Crystal, Case, Method, Remark, Shortest O-Al bond distance [angstrom], max. O-Al bond distance [angstrom], O–Si(ads) bond length [angstrom]
clean α-Al2O3(1-102), "surface O atom (bonded to 2 Al, and to Si of the adsorbate; 0.3 Å above the adsorbate-free surface's top heavy atom) beside reacted SiMe3Cl (split into C3H9Si (on O) and Cl (on Al)), surface coverage 0.82 nm⁻²", r2SCAN+rVV10, other products may be lower, 1.90, 2.00, 1.70